{"formula": "SiO2 on Si(001) (model 4)", "case": "Si atom (bonded to 4 Si at 2.29 to 2.40 Å; 1.0 Å into the Si from the interface) in a stack", "xc": "PBEsol ΔSCF on HSE06 geometries", "remark": "atoms' shifts narrowly missed their lab check; one small model of the interface; the frozen core made Si's shifts 12% too large in test molecules", "E_B − ⟨E_B⟩ for Si 2p (average taken inside the Si layer) [eV]": -0.26, "initial-state contribution to the Si 2p core-level shift relative to the mean line inside the Si [eV]": -0.34, "screening contribution to the Si 2p binding energy shift relative to the average in the interior of the Si layer [eV]": 0.08}
{"formula": "4H-SiC with SiO2 films on its polar faces", "case": "Si atom (bonded to 4 O at 1.58 to 1.89 Å; 3.2 Å from the defect's centre; 2.3 Å into the amorphous SiO2 from the interface at the C face (000-1) of 4H-SiC) at an O vacancy (charge +2; 3.8 Å into the amorphous SiO2 from the interface at the C face (000-1) of 4H-SiC) in a stack", "xc": "r²SCAN ΔSCF on HSE06 geometries", "remark": "atoms' shifts narrowly missed their lab check; one small model of the interface; atoms move off their sites; the frozen core made Si's shifts 12% too large in test molecules", "Si 2p binding energy shift with respect to the same atom without the defect [eV]": 1.69}
{"formula": "diamond cubic Si", "sg": "Fd-3m", "case": "In on Si's site next to interstitial Li, charge 0, atom: Si with 3 Si at 2.32 to 2.33 Å and 1 In at 2.46 Å, 2.5 Å from the defect", "xc": "r²SCAN ΔSCF", "remark": "such values missed their lab check; one k-point can split like atoms by about 0.3 eV; the frozen core may make Si's shifts 10 to 20% too large", "Si 2p binding energy shift with respect to the pristine bulk [eV]": -0.45, "Si 2p initial-state CLS vs. defect-free bulk [eV]": -0.40, "screening contribution to the Si 2p binding-energy shift with respect to the pristine crystal [eV]": -0.05}
{"formula": "4H-SiC", "case": "O replacing C complexed with an O interstitial (O_C–O_i), 4H polytype, charge +2, on the C site with 4 Si at 1.88 to 1.90 Å, atom: Si with 2 O at 1.60 to 1.83 Å and 2 C at 1.80 Å, 1.6 Å from the defect", "xc": "HSE06 ΔSCF on r²SCAN geometries", "remark": "such values missed their lab check; the frozen core may make Si's shifts 10 to 20% too large", "ΔE_B(Si 2p) relative to the same site in the perfect lattice [eV]": 2.17, "Si 2p core-level shift with respect to the site-averaged pristine bulk value [eV]": 2.19}